Relaxed structures from a DFT study of these cases:
- a 2-atom Re cluster on bare β-Mo2N(001)
- a single Re adatom on bare β-Mo2N(001)
- a 3-atom Re cluster on bare β-Mo2N(001)
- a 4-atom Re cluster on bare β-Mo2N(001)
- a 5-atom Re cluster on bare β-Mo2N(001)
- a 6-atom Re cluster on bare β-Mo2N(001)

They can include metastable forms and reference structures, such as a clean host or a free molecule. Learned potentials proposed many of the starting structures, and made any amorphous part.

A slab (Mo64N32Re5), relaxed in PBEsol with the first 48 atoms held:
101
Lattice="12.0144 0 0 0 12.0144 0 0 0 24.9" pbc="T T F"
Mo 3.004 0 2
Mo 9.011 0 2
Mo 0 3.004 2
Mo 6.007 3.004 2
Mo 3.004 6.007 2
Mo 9.011 6.007 2
Mo 0 9.011 2
Mo 6.007 9.011 2
N 4.505 1.502 2.11
N 10.513 1.502 2.11
N 1.502 4.505 2.11
N 7.509 4.505 2.11
N 4.505 7.509 2.11
N 10.513 7.509 2.11
N 1.502 10.513 2.11
N 7.509 10.513 2.11
Mo 0 0 2.221
Mo 6.007 0 2.221
Mo 3.004 3.004 2.221
Mo 9.011 3.004 2.221
Mo 0 6.007 2.221
Mo 6.007 6.007 2.221
Mo 3.004 9.011 2.221
Mo 9.011 9.011 2.221
Mo 1.502 1.502 3.975
Mo 7.509 1.502 3.975
Mo 4.505 4.505 3.975
Mo 10.513 4.505 3.975
Mo 1.502 7.509 3.975
Mo 7.509 7.509 3.975
Mo 4.505 10.513 3.975
Mo 10.513 10.513 3.975
N 3.004 0 4.085
N 9.011 0 4.085
N 0 3.004 4.085
N 6.007 3.004 4.085
N 3.004 6.007 4.085
N 9.011 6.007 4.085
N 0 9.011 4.085
N 6.007 9.011 4.085
Mo 4.505 1.502 4.196
Mo 10.513 1.502 4.196
Mo 1.502 4.505 4.196
Mo 7.509 4.505 4.196
Mo 4.505 7.509 4.196
Mo 10.513 7.509 4.196
Mo 1.502 10.513 4.196
Mo 7.509 10.513 4.196
Mo 11.976 6.036 5.892
N 7.508 1.489 6.046
N 10.512 10.513 6.044
N 1.519 1.494 6.055
Mo 3.057 2.953 6.062
Mo 8.989 2.98 6.12
N 4.523 4.509 6.062
N 10.526 4.493 6.08
N 1.512 7.526 6.054
N 7.505 7.514 6.074
Mo 8.958 9.04 6.104
N 4.514 10.506 6.051
Mo 6.024 11.988 6.132
Mo 6.016 6.021 6.19
Mo 8.979 5.981 6.213
Mo 3.131 6.128 6.191
Mo 3.008 9.018 6.172
Mo 0.086 9.089 6.22
Mo 0.018 12.011 6.157
Mo 8.97 11.956 6.249
Mo 11.927 2.899 6.265
Mo 5.988 2.989 6.252
Mo 6.044 9.04 6.264
Mo 3.016 12.01 6.265
Mo 1.626 4.596 7.839
N 0.117 6.129 7.909
Mo 4.553 1.464 7.962
Mo 7.436 1.466 8.016
Mo 1.508 10.491 7.97
Mo 4.528 10.534 8.022
Mo 7.514 10.504 7.962
Mo 10.542 10.472 8.013
Mo 1.392 1.427 8.075
Mo 10.538 1.489 8.063
Mo 10.193 4.365 8.123
Mo 7.473 4.546 8.05
Mo 4.493 4.656 8.086
Mo 7.632 7.435 8.088
Mo 10.457 7.446 8.079
Mo 1.664 7.542 8.092
Mo 4.453 7.465 8.065
N 3.152 2.914 8.174
N 8.865 2.866 8.274
N 6.034 6.069 8.342
N 3.071 9.109 8.344
N 8.998 9.073 8.251
N 12.001 11.923 8.323
N 6.026 11.959 8.337
Re 0.075 3.222 9.496
Re 9.516 6.055 9.746
Re 0.067 5.654 9.814
Re 2.6 5.77 9.842
Re 2.419 3.372 9.98

A slab (Mo64N32Re5), relaxed in PBEsol with the first 48 atoms held:
101
Lattice="12.0144 0 0 0 12.0144 0 0 0 24.9" pbc="T T F"
Mo 3.004 0 2
Mo 9.011 0 2
Mo 0 3.004 2
Mo 6.007 3.004 2
Mo 3.004 6.007 2
Mo 9.011 6.007 2
Mo 0 9.011 2
Mo 6.007 9.011 2
N 4.505 1.502 2.11
N 10.513 1.502 2.11
N 1.502 4.505 2.11
N 7.509 4.505 2.11
N 4.505 7.509 2.11
N 10.513 7.509 2.11
N 1.502 10.513 2.11
N 7.509 10.513 2.11
Mo 0 0 2.221
Mo 6.007 0 2.221
Mo 3.004 3.004 2.221
Mo 9.011 3.004 2.221
Mo 0 6.007 2.221
Mo 6.007 6.007 2.221
Mo 3.004 9.011 2.221
Mo 9.011 9.011 2.221
Mo 1.502 1.502 3.975
Mo 7.509 1.502 3.975
Mo 4.505 4.505 3.975
Mo 10.513 4.505 3.975
Mo 1.502 7.509 3.975
Mo 7.509 7.509 3.975
Mo 4.505 10.513 3.975
Mo 10.513 10.513 3.975
N 3.004 0 4.085
N 9.011 0 4.085
N 0 3.004 4.085
N 6.007 3.004 4.085
N 3.004 6.007 4.085
N 9.011 6.007 4.085
N 0 9.011 4.085
N 6.007 9.011 4.085
Mo 4.505 1.502 4.196
Mo 10.513 1.502 4.196
Mo 1.502 4.505 4.196
Mo 7.509 4.505 4.196
Mo 4.505 7.509 4.196
Mo 10.513 7.509 4.196
Mo 1.502 10.513 4.196
Mo 7.509 10.513 4.196
Mo 9.014 9.012 5.94
N 1.494 1.51 6.043
N 4.496 4.503 6.04
N 1.511 7.495 6.04
N 4.492 10.525 6.034
N 10.535 10.52 6.046
Mo 5.95 0.058 6.082
N 7.517 1.507 6.056
Mo 2.981 3.016 6.129
N 10.521 4.495 6.063
Mo 0.039 5.95 6.118
Mo 5.994 5.991 6.118
N 7.503 7.526 6.089
Mo 2.98 0.006 6.249
Mo 9.101 0.083 6.228
Mo 5.984 2.992 6.237
Mo 9.01 3.009 6.156
Mo 2.948 5.953 6.24
Mo 8.994 5.962 6.198
Mo 0.093 9.07 6.215
Mo 3.005 9.053 6.151
Mo 0 12.011 6.159
Mo 0.031 3.032 6.256
Mo 5.922 8.936 6.277
Mo 4.488 1.528 7.935
N 9.168 9.063 7.93
Mo 1.538 1.511 8.011
Mo 4.489 4.423 8.008
Mo 1.509 4.49 7.961
Mo 7.547 4.47 8.032
Mo 1.48 7.515 8.008
Mo 1.492 10.505 7.978
Mo 7.612 1.47 8.084
Mo 10.495 1.49 8.072
Mo 10.467 4.612 8.067
Mo 7.418 7.169 8.148
Mo 10.464 7.411 8.084
Mo 4.474 7.509 8.053
Mo 4.542 10.424 8.071
Mo 10.602 10.595 8.081
Mo 7.418 10.673 8.058
N 5.911 0.114 8.18
N 0.116 0.061 8.315
N 2.982 2.995 8.331
N 9.046 3.037 8.281
N 5.885 5.854 8.26
N 0.092 5.965 8.268
N 2.934 9.016 8.281
Re 6.158 8.947 9.431
Re 9.062 11.858 9.608
Re 9.077 6.563 9.813
Re 8.73 9.065 9.861
Re 7.272 10.728 10.775

A slab (Mo64N32Re5), relaxed in PBEsol with the first 48 atoms held:
101
Lattice="12.0144 0 0 0 12.0144 0 0 0 24.9" pbc="T T F"
Mo 3.004 0 2
Mo 9.011 0 2
Mo 0 3.004 2
Mo 6.007 3.004 2
Mo 3.004 6.007 2
Mo 9.011 6.007 2
Mo 0 9.011 2
Mo 6.007 9.011 2
N 4.505 1.502 2.11
N 10.513 1.502 2.11
N 1.502 4.505 2.11
N 7.509 4.505 2.11
N 4.505 7.509 2.11
N 10.513 7.509 2.11
N 1.502 10.513 2.11
N 7.509 10.513 2.11
Mo 0 0 2.221
Mo 6.007 0 2.221
Mo 3.004 3.004 2.221
Mo 9.011 3.004 2.221
Mo 0 6.007 2.221
Mo 6.007 6.007 2.221
Mo 3.004 9.011 2.221
Mo 9.011 9.011 2.221
Mo 1.502 1.502 3.975
Mo 7.509 1.502 3.975
Mo 4.505 4.505 3.975
Mo 10.513 4.505 3.975
Mo 1.502 7.509 3.975
Mo 7.509 7.509 3.975
Mo 4.505 10.513 3.975
Mo 10.513 10.513 3.975
N 3.004 0 4.085
N 9.011 0 4.085
N 0 3.004 4.085
N 6.007 3.004 4.085
N 3.004 6.007 4.085
N 9.011 6.007 4.085
N 0 9.011 4.085
N 6.007 9.011 4.085
Mo 4.505 1.502 4.196
Mo 10.513 1.502 4.196
Mo 1.502 4.505 4.196
Mo 7.509 4.505 4.196
Mo 4.505 7.509 4.196
Mo 10.513 7.509 4.196
Mo 1.502 10.513 4.196
Mo 7.509 10.513 4.196
Mo 9.039 2.965 5.88
N 1.502 1.503 6.043
N 1.494 7.518 6.049
N 4.494 10.51 6.045
N 7.497 1.515 6.083
N 4.498 4.526 6.054
N 10.528 4.515 6.054
Mo 5.966 6.054 6.086
N 7.513 7.524 6.063
Mo 2.975 9.028 6.125
N 10.516 10.508 6.076
Mo 0.022 11.965 6.095
Mo 5.983 11.992 6.117
Mo 3.003 3.024 6.158
Mo 0.08 3.091 6.22
Mo 0.004 6.012 6.174
Mo 9.129 6.133 6.193
Mo 9.023 9.02 6.192
Mo 2.944 11.974 6.249
Mo 8.989 11.983 6.215
Mo 5.906 2.917 6.266
Mo 2.996 6.018 6.269
Mo 0.025 9.046 6.265
Mo 5.989 8.99 6.255
Mo 7.597 4.622 7.83
N 9.132 3.13 7.896
Mo 1.461 1.531 8.008
Mo 1.483 4.51 7.968
Mo 1.518 7.532 8.016
Mo 4.457 7.566 7.952
Mo 4.468 10.443 8.011
Mo 1.492 10.523 7.955
Mo 7.548 10.47 8.041
Mo 7.356 1.175 8.123
Mo 4.49 1.534 8.066
Mo 10.448 1.45 8.071
Mo 4.442 4.396 8.071
Mo 10.559 4.664 8.09
Mo 7.652 7.498 8.084
Mo 10.465 7.46 8.058
Mo 10.441 10.637 8.09
N 5.887 6.171 8.215
N 0.06 12.006 8.244
N 2.914 2.991 8.325
N 0.099 6.078 8.347
N 2.942 9.036 8.337
N 9.07 9.037 8.348
N 5.866 11.864 8.277
Re 6.237 3.072 9.493
Re 9.06 0.507 9.736
Re 8.67 3.068 9.807
Re 8.791 5.591 9.836
Re 6.405 5.409 9.986

A slab (Mo64N32Re5), relaxed in PBEsol with the first 48 atoms held:
101
Lattice="12.0144 0 0 0 12.0144 0 0 0 24.9" pbc="T T F"
Mo 3.004 0 2
Mo 9.011 0 2
Mo 0 3.004 2
Mo 6.007 3.004 2
Mo 3.004 6.007 2
Mo 9.011 6.007 2
Mo 0 9.011 2
Mo 6.007 9.011 2
N 4.505 1.502 2.11
N 10.513 1.502 2.11
N 1.502 4.505 2.11
N 7.509 4.505 2.11
N 4.505 7.509 2.11
N 10.513 7.509 2.11
N 1.502 10.513 2.11
N 7.509 10.513 2.11
Mo 0 0 2.221
Mo 6.007 0 2.221
Mo 3.004 3.004 2.221
Mo 9.011 3.004 2.221
Mo 0 6.007 2.221
Mo 6.007 6.007 2.221
Mo 3.004 9.011 2.221
Mo 9.011 9.011 2.221
Mo 1.502 1.502 3.975
Mo 7.509 1.502 3.975
Mo 4.505 4.505 3.975
Mo 10.513 4.505 3.975
Mo 1.502 7.509 3.975
Mo 7.509 7.509 3.975
Mo 4.505 10.513 3.975
Mo 10.513 10.513 3.975
N 3.004 0 4.085
N 9.011 0 4.085
N 0 3.004 4.085
N 6.007 3.004 4.085
N 3.004 6.007 4.085
N 9.011 6.007 4.085
N 0 9.011 4.085
N 6.007 9.011 4.085
Mo 4.505 1.502 4.196
Mo 10.513 1.502 4.196
Mo 1.502 4.505 4.196
Mo 7.509 4.505 4.196
Mo 4.505 7.509 4.196
Mo 10.513 7.509 4.196
Mo 1.502 10.513 4.196
Mo 7.509 10.513 4.196
Mo 8.969 3.046 5.926
Mo 0.042 11.973 5.926
N 4.503 4.515 6.049
N 1.511 7.506 6.049
N 7.5 7.512 6.049
N 4.508 10.503 6.049
N 1.51 1.508 6.062
N 7.501 1.496 6.062
N 10.519 4.514 6.062
Mo 5.991 6.024 6.135
Mo 3.02 8.995 6.135
N 10.507 10.504 6.062
Mo 3.005 3.009 6.152
Mo 0.11 3.114 6.225
Mo 0.006 6.008 6.152
Mo 9.005 9.01 6.152
Mo 8.901 11.904 6.224
Mo 6.006 12.009 6.152
Mo 3.015 0.005 6.26
Mo 5.996 2.999 6.26
Mo 3.039 6.043 6.269
Mo 9.016 6.019 6.26
Mo 5.972 8.975 6.269
Mo 12.009 8.999 6.26
N 8.941 3.074 7.925
N 0.07 11.944 7.925
Mo 4.506 1.502 7.962
Mo 10.512 1.502 7.953
Mo 4.545 4.499 8.021
Mo 7.493 4.521 7.963
Mo 1.496 7.548 8.021
Mo 4.505 7.509 7.962
Mo 7.516 7.47 8.021
Mo 10.513 7.509 7.962
Mo 1.518 10.497 7.963
Mo 4.466 10.519 8.021
Mo 7.473 1.406 8.096
Mo 1.538 1.597 8.096
Mo 1.426 4.43 8.082
Mo 10.608 4.542 8.096
Mo 10.417 10.476 8.096
Mo 7.585 10.588 8.082
N 3.075 3.031 8.308
N 5.979 6.036 8.316
N 0.027 6.079 8.308
N 8.983 8.939 8.308
N 3.032 8.982 8.316
N 5.936 11.987 8.308
Re 9.251 0.241 9.788
Re 11.774 2.764 9.788
Re 11.755 0.26 9.902
Re 9.27 2.744 9.902
Re 10.512 1.502 11.574

A slab (Mo64N32Re5), relaxed in PBEsol with the first 48 atoms held:
101
Lattice="12.0144 0 0 0 12.0144 0 0 0 24.9" pbc="T T F"
Mo 3.004 0 2
Mo 9.011 0 2
Mo 0 3.004 2
Mo 6.007 3.004 2
Mo 3.004 6.007 2
Mo 9.011 6.007 2
Mo 0 9.011 2
Mo 6.007 9.011 2
N 4.505 1.502 2.11
N 10.513 1.502 2.11
N 1.502 4.505 2.11
N 7.509 4.505 2.11
N 4.505 7.509 2.11
N 10.513 7.509 2.11
N 1.502 10.513 2.11
N 7.509 10.513 2.11
Mo 0 0 2.221
Mo 6.007 0 2.221
Mo 3.004 3.004 2.221
Mo 9.011 3.004 2.221
Mo 0 6.007 2.221
Mo 6.007 6.007 2.221
Mo 3.004 9.011 2.221
Mo 9.011 9.011 2.221
Mo 1.502 1.502 3.975
Mo 7.509 1.502 3.975
Mo 4.505 4.505 3.975
Mo 10.513 4.505 3.975
Mo 1.502 7.509 3.975
Mo 7.509 7.509 3.975
Mo 4.505 10.513 3.975
Mo 10.513 10.513 3.975
N 3.004 0 4.085
N 9.011 0 4.085
N 0 3.004 4.085
N 6.007 3.004 4.085
N 3.004 6.007 4.085
N 9.011 6.007 4.085
N 0 9.011 4.085
N 6.007 9.011 4.085
Mo 4.505 1.502 4.196
Mo 10.513 1.502 4.196
Mo 1.502 4.505 4.196
Mo 7.509 4.505 4.196
Mo 4.505 7.509 4.196
Mo 10.513 7.509 4.196
Mo 1.502 10.513 4.196
Mo 7.509 10.513 4.196
N 7.496 1.524 6.032
N 4.528 4.492 6.033
N 10.507 4.521 6.032
N 7.524 7.503 6.032
Mo 6.004 0 6.137
N 1.485 1.502 6.072
Mo 3.003 3 6.137
Mo 8.985 3.053 6.094
Mo 0.002 6.009 6.133
Mo 6.056 5.981 6.094
N 1.519 7.489 6.083
Mo 9.013 9.013 6.132
N 4.506 10.496 6.072
N 10.493 10.53 6.083
Mo 8.963 0.023 6.222
Mo 3.094 0.09 6.244
Mo 11.913 0.092 6.167
Mo 0.024 3.048 6.238
Mo 6.041 3.037 6.245
Mo 3.026 5.959 6.223
Mo 3.095 8.909 6.167
Mo 11.916 8.912 6.226
Mo 6.052 9.035 6.238
Mo 9.008 6.004 6.259
Mo 1.458 10.469 7.73
Mo 1.506 4.506 7.943
Mo 7.522 4.519 7.935
Mo 7.509 10.517 7.943
Mo 10.432 1.491 8.016
Mo 7.513 1.551 7.998
Mo 4.554 4.509 7.998
Mo 10.512 4.479 8.002
Mo 4.494 7.428 8.016
Mo 7.482 7.508 8.002
Mo 4.506 1.502 8.059
Mo 1.588 1.645 8.084
Mo 1.472 7.383 8.109
Mo 10.584 7.58 8.066
Mo 10.386 10.483 8.109
Mo 4.649 10.6 8.084
N 6.119 0.062 8.293
N 8.994 3.047 8.286
N 3.066 3.116 8.293
N 11.979 5.919 8.28
N 6.05 5.99 8.286
N 8.922 8.975 8.28
N 10.376 0.135 9.329
N 3.139 7.373 9.329
Re 2.835 11.846 9.454
Re 2.77 9.261 9.61
Re 0.25 11.781 9.61
Re 0.3 9.311 9.659
Re 1.661 10.673 11.299

A slab (Mo64N32Re5, net moment 1.9 μB), relaxed in r2SCAN+rVV10 with the first 48 atoms held:
101
Lattice="12.0144 0 0 0 12.0144 0 0 0 24.9" pbc="T T F"
Mo 3.004 0 2
Mo 9.011 0 2
Mo 0 3.004 2
Mo 6.007 3.004 2
Mo 3.004 6.007 2
Mo 9.011 6.007 2
Mo 0 9.011 2
Mo 6.007 9.011 2
N 4.505 1.502 2.11
N 10.513 1.502 2.11
N 1.502 4.505 2.11
N 7.509 4.505 2.11
N 4.505 7.509 2.11
N 10.513 7.509 2.11
N 1.502 10.513 2.11
N 7.509 10.513 2.11
Mo 0 0 2.221
Mo 6.007 0 2.221
Mo 3.004 3.004 2.221
Mo 9.011 3.004 2.221
Mo 0 6.007 2.221
Mo 6.007 6.007 2.221
Mo 3.004 9.011 2.221
Mo 9.011 9.011 2.221
Mo 1.502 1.502 3.975
Mo 7.509 1.502 3.975
Mo 4.505 4.505 3.975
Mo 10.513 4.505 3.975
Mo 1.502 7.509 3.975
Mo 7.509 7.509 3.975
Mo 4.505 10.513 3.975
Mo 10.513 10.513 3.975
N 3.004 0 4.085
N 9.011 0 4.085
N 0 3.004 4.085
N 6.007 3.004 4.085
N 3.004 6.007 4.085
N 9.011 6.007 4.085
N 0 9.011 4.085
N 6.007 9.011 4.085
Mo 4.505 1.502 4.196
Mo 10.513 1.502 4.196
Mo 1.502 4.505 4.196
Mo 7.509 4.505 4.196
Mo 4.505 7.509 4.196
Mo 10.513 7.509 4.196
Mo 1.502 10.513 4.196
Mo 7.509 10.513 4.196
Mo 9.038 2.967 5.873
N 1.503 1.501 6.055
N 7.502 1.525 6.102
N 4.501 4.525 6.066
N 10.523 4.506 6.066
Mo 5.969 6.053 6.08
N 1.49 7.512 6.064
N 7.51 7.521 6.08
Mo 2.978 9.026 6.14
N 4.497 10.513 6.058
N 10.516 10.503 6.09
Mo 0.025 11.964 6.088
Mo 5.991 11.996 6.125
Mo 3.005 3.029 6.173
Mo 0.091 3.096 6.249
Mo 0.004 6.003 6.19
Mo 9.133 6.137 6.224
Mo 9.021 9.02 6.207
Mo 8.992 11.981 6.242
Mo 5.892 2.903 6.303
Mo 2.993 6.018 6.301
Mo 0.033 9.046 6.3
Mo 5.978 8.984 6.284
Mo 2.935 11.963 6.277
N 9.122 3.121 7.911
Mo 7.573 4.629 7.86
Mo 1.462 1.54 8.035
Mo 1.475 4.506 7.994
Mo 1.522 7.531 8.045
Mo 4.461 7.561 7.968
Mo 4.47 10.437 8.039
Mo 1.493 10.526 7.974
Mo 10.422 1.43 8.132
Mo 4.501 1.534 8.098
Mo 4.449 4.383 8.097
Mo 10.561 4.657 8.112
Mo 7.667 7.505 8.113
Mo 10.47 7.457 8.086
Mo 7.548 10.468 8.073
Mo 10.431 10.634 8.114
Mo 7.372 1.161 8.154
N 5.892 6.169 8.244
N 5.86 11.861 8.315
N 0.061 12.007 8.258
N 2.914 2.991 8.365
N 0.106 6.078 8.394
N 2.943 9.033 8.383
N 9.081 9.038 8.39
Re 6.242 3.069 9.538
Re 9.057 0.544 9.824
Re 8.672 3.086 9.84
Re 8.794 5.602 9.875
Re 6.426 5.4 10.035

A slab (Mo64N32Re5), relaxed in RPBE with the first 48 atoms held:
101
Lattice="12.0144 0 0 0 12.0144 0 0 0 24.9" pbc="T T F"
Mo 3.004 0 2
Mo 9.011 0 2
Mo 0 3.004 2
Mo 6.007 3.004 2
Mo 3.004 6.007 2
Mo 9.011 6.007 2
Mo 0 9.011 2
Mo 6.007 9.011 2
N 4.505 1.502 2.11
N 10.513 1.502 2.11
N 1.502 4.505 2.11
N 7.509 4.505 2.11
N 4.505 7.509 2.11
N 10.513 7.509 2.11
N 1.502 10.513 2.11
N 7.509 10.513 2.11
Mo 0 0 2.221
Mo 6.007 0 2.221
Mo 3.004 3.004 2.221
Mo 9.011 3.004 2.221
Mo 0 6.007 2.221
Mo 6.007 6.007 2.221
Mo 3.004 9.011 2.221
Mo 9.011 9.011 2.221
Mo 1.502 1.502 3.975
Mo 7.509 1.502 3.975
Mo 4.505 4.505 3.975
Mo 10.513 4.505 3.975
Mo 1.502 7.509 3.975
Mo 7.509 7.509 3.975
Mo 4.505 10.513 3.975
Mo 10.513 10.513 3.975
N 3.004 0 4.085
N 9.011 0 4.085
N 0 3.004 4.085
N 6.007 3.004 4.085
N 3.004 6.007 4.085
N 9.011 6.007 4.085
N 0 9.011 4.085
N 6.007 9.011 4.085
Mo 4.505 1.502 4.196
Mo 10.513 1.502 4.196
Mo 1.502 4.505 4.196
Mo 7.509 4.505 4.196
Mo 4.505 7.509 4.196
Mo 10.513 7.509 4.196
Mo 1.502 10.513 4.196
Mo 7.509 10.513 4.196
Mo 9.028 2.986 5.947
N 1.511 1.503 6.102
N 7.51 1.51 6.146
N 4.51 4.526 6.116
N 10.519 4.503 6.112
N 1.492 7.507 6.112
N 7.511 7.513 6.134
N 4.503 10.509 6.106
N 10.515 10.502 6.137
Mo 3.018 3.029 6.246
Mo 5.979 6.043 6.226
Mo 2.978 9.027 6.202
Mo 0.02 11.973 6.177
Mo 6.01 11.995 6.218
Mo 5.91 2.914 6.31
Mo 0.087 3.076 6.299
Mo 12.011 5.998 6.257
Mo 9.106 6.106 6.288
Mo 0.026 9.037 6.342
Mo 5.985 8.989 6.341
Mo 9.011 9.018 6.284
Mo 2.958 11.98 6.32
Mo 8.989 11.974 6.291
Mo 2.992 6.014 6.352
N 9.067 3.062 8.021
Mo 7.502 4.594 8.036
Mo 1.483 1.525 8.104
Mo 1.491 4.502 8.083
Mo 1.512 7.527 8.115
Mo 4.449 7.575 8.067
Mo 1.505 10.514 8.059
Mo 4.485 10.466 8.11
Mo 7.412 1.256 8.25
Mo 10.441 1.409 8.243
Mo 4.541 1.558 8.18
Mo 4.52 4.389 8.178
Mo 10.565 4.614 8.191
Mo 10.461 7.444 8.172
Mo 7.636 7.49 8.195
Mo 7.554 10.507 8.16
Mo 10.456 10.61 8.187
N 5.896 11.897 8.431
N 0.082 11.997 8.385
N 2.939 2.993 8.462
N 0.093 6.058 8.492
N 5.85 6.183 8.514
N 2.957 9.037 8.494
N 9.064 9.03 8.493
Re 6.255 3.09 9.85
Re 9.076 0.515 9.965
Re 8.723 3.064 9.999
Re 8.865 5.605 10.02
Re 6.484 5.439 10.28

A slab (Mo64N32Re5, net moment 0.4 μB), relaxed in r2SCAN+rVV10 with the first 48 atoms held:
101
Lattice="12.0144 0 0 0 12.0144 0 0 0 24.9" pbc="T T F"
Mo 3.004 0 2
Mo 9.011 0 2
Mo 0 3.004 2
Mo 6.007 3.004 2
Mo 3.004 6.007 2
Mo 9.011 6.007 2
Mo 0 9.011 2
Mo 6.007 9.011 2
N 4.505 1.502 2.11
N 10.513 1.502 2.11
N 1.502 4.505 2.11
N 7.509 4.505 2.11
N 4.505 7.509 2.11
N 10.513 7.509 2.11
N 1.502 10.513 2.11
N 7.509 10.513 2.11
Mo 0 0 2.221
Mo 6.007 0 2.221
Mo 3.004 3.004 2.221
Mo 9.011 3.004 2.221
Mo 0 6.007 2.221
Mo 6.007 6.007 2.221
Mo 3.004 9.011 2.221
Mo 9.011 9.011 2.221
Mo 1.502 1.502 3.975
Mo 7.509 1.502 3.975
Mo 4.505 4.505 3.975
Mo 10.513 4.505 3.975
Mo 1.502 7.509 3.975
Mo 7.509 7.509 3.975
Mo 4.505 10.513 3.975
Mo 10.513 10.513 3.975
N 3.004 0 4.085
N 9.011 0 4.085
N 0 3.004 4.085
N 6.007 3.004 4.085
N 3.004 6.007 4.085
N 9.011 6.007 4.085
N 0 9.011 4.085
N 6.007 9.011 4.085
Mo 4.505 1.502 4.196
Mo 10.513 1.502 4.196
Mo 1.502 4.505 4.196
Mo 7.509 4.505 4.196
Mo 4.505 7.509 4.196
Mo 10.513 7.509 4.196
Mo 1.502 10.513 4.196
Mo 7.509 10.513 4.196
Mo 8.963 3.05 5.899
Mo 0.047 11.967 5.899
N 1.504 1.504 6.079
N 7.504 1.498 6.079
N 4.501 4.513 6.061
N 10.515 4.508 6.079
Mo 5.993 6.022 6.144
N 1.51 7.504 6.061
N 7.499 7.513 6.061
Mo 3.019 8.996 6.144
N 4.509 10.503 6.061
N 10.508 10.508 6.079
Mo 6.002 0 6.165
Mo 3.01 3.004 6.16
Mo 0.001 6.014 6.16
Mo 9.011 9.005 6.164
Mo 3.015 0.003 6.291
Mo 5.994 2.998 6.291
Mo 0.131 3.135 6.263
Mo 9.014 6.018 6.291
Mo 3.053 6.056 6.299
Mo 5.961 8.965 6.303
Mo 12.009 8.998 6.29
Mo 8.883 11.887 6.258
N 8.949 3.061 7.914
N 0.057 11.953 7.914
Mo 4.506 1.501 7.986
Mo 10.508 1.497 7.976
Mo 4.553 4.493 8.047
Mo 7.504 4.513 7.996
Mo 4.506 7.509 7.988
Mo 7.518 7.462 8.048
Mo 10.512 7.51 7.986
Mo 1.49 7.556 8.047
Mo 1.509 10.507 7.996
Mo 4.459 10.522 8.048
Mo 7.473 1.401 8.131
Mo 1.544 1.598 8.131
Mo 1.415 4.419 8.123
Mo 10.61 4.548 8.131
Mo 10.412 10.477 8.13
Mo 7.59 10.594 8.116
N 3.082 3.036 8.345
N 0.033 6.086 8.345
N 8.977 8.932 8.348
N 5.928 11.981 8.348
N 5.979 6.034 8.354
N 3.031 8.982 8.354
Re 9.255 0.244 9.826
Re 11.777 2.766 9.812
Re 11.759 0.263 9.92
Re 9.274 2.748 9.92
Re 10.52 1.509 11.6

A slab (Mo64N32Re5), relaxed in RPBE with the first 48 atoms held:
101
Lattice="12.0144 0 0 0 12.0144 0 0 0 24.9" pbc="T T F"
Mo 3.004 0 2
Mo 9.011 0 2
Mo 0 3.004 2
Mo 6.007 3.004 2
Mo 3.004 6.007 2
Mo 9.011 6.007 2
Mo 0 9.011 2
Mo 6.007 9.011 2
N 4.505 1.502 2.11
N 10.513 1.502 2.11
N 1.502 4.505 2.11
N 7.509 4.505 2.11
N 4.505 7.509 2.11
N 10.513 7.509 2.11
N 1.502 10.513 2.11
N 7.509 10.513 2.11
Mo 0 0 2.221
Mo 6.007 0 2.221
Mo 3.004 3.004 2.221
Mo 9.011 3.004 2.221
Mo 0 6.007 2.221
Mo 6.007 6.007 2.221
Mo 3.004 9.011 2.221
Mo 9.011 9.011 2.221
Mo 1.502 1.502 3.975
Mo 7.509 1.502 3.975
Mo 4.505 4.505 3.975
Mo 10.513 4.505 3.975
Mo 1.502 7.509 3.975
Mo 7.509 7.509 3.975
Mo 4.505 10.513 3.975
Mo 10.513 10.513 3.975
N 3.004 0 4.085
N 9.011 0 4.085
N 0 3.004 4.085
N 6.007 3.004 4.085
N 3.004 6.007 4.085
N 9.011 6.007 4.085
N 0 9.011 4.085
N 6.007 9.011 4.085
Mo 4.505 1.502 4.196
Mo 10.513 1.502 4.196
Mo 1.502 4.505 4.196
Mo 7.509 4.505 4.196
Mo 4.505 7.509 4.196
Mo 10.513 7.509 4.196
Mo 1.502 10.513 4.196
Mo 7.509 10.513 4.196
Mo 8.974 3.041 6.004
Mo 0.037 11.978 6.004
N 1.51 1.506 6.121
N 7.501 1.498 6.121
N 4.502 4.512 6.113
N 10.517 4.513 6.121
N 1.508 7.505 6.113
N 7.503 7.513 6.113
N 4.509 10.506 6.113
N 10.509 10.505 6.121
Mo 6.005 0.001 6.242
Mo 3.006 3.002 6.242
Mo -0.001 6.009 6.242
Mo 5.995 6.019 6.218
Mo 3.016 8.999 6.218
Mo 9.012 9.009 6.242
Mo 3.016 0.004 6.344
Mo 5.995 2.999 6.344
Mo 0.105 3.109 6.298
Mo 3.04 6.044 6.349
Mo 9.015 6.019 6.343
Mo 5.971 8.974 6.349
Mo 12.01 8.998 6.343
Mo 8.906 11.909 6.298
N 8.949 3.066 8.043
N 0.062 11.953 8.043
Mo 4.505 1.502 8.084
Mo 10.513 1.502 8.115
Mo 4.544 4.503 8.122
Mo 7.495 4.519 8.092
Mo 1.5 7.547 8.122
Mo 4.505 7.509 8.077
Mo 7.511 7.471 8.122
Mo 10.513 7.509 8.084
Mo 1.516 10.499 8.093
Mo 4.467 10.514 8.122
Mo 7.479 1.403 8.2
Mo 1.532 1.601 8.2
Mo 1.426 4.429 8.197
Mo 10.611 4.536 8.2
Mo 10.414 10.482 8.2
Mo 7.585 10.588 8.197
N 3.08 3.035 8.457
N 5.978 6.036 8.475
N 0.031 6.084 8.457
N 8.979 8.934 8.457
N 3.033 8.982 8.475
N 5.931 11.983 8.457
Re 9.241 0.229 9.979
Re 11.785 2.774 9.98
Re 11.764 0.25 10.079
Re 9.261 2.753 10.078
Re 10.512 1.501 11.786
